First-principles data

crystal; system; method; remark; Bader charge of Si (ground state) [e]; Bader charge of Si (with the core hole, counting its charge) [e]
Si0.5Ge0.5(100)-(2×1), with one Cl on each dimer atom; "surface Si atom (bonded to Ge and Si, and to 2 O of the adsorbate; 2.9 Å below the adsorbate-free surface's top heavy atom) beside reacted O3 (split into 2 × O (on Si) and O (on Ge and Si)), coverage 0.82 per nm²"; r2SCAN on r2SCAN+rVV10 geometries; "one random arrangement of the alloy; other products may be lower"; 1.84; 1.19